First-principles data

HSE06 + SOC run on Ga3AlN4 (Pm), holes finished: Seebeck coefficient S at T = 600 K and doping concentration 1e+18 cm⁻³ = 710 uV/K, Seebeck coefficient S at T = 600 K and doping concentration 1e+19 cm⁻³ = 513 uV/K, Seebeck coefficient S at T = 600 K and doping concentration 1e+20 cm⁻³ = 319 uV/K, Seebeck coefficient S at T = 600 K and doping concentration 1e+21 cm⁻³ = 148 uV/K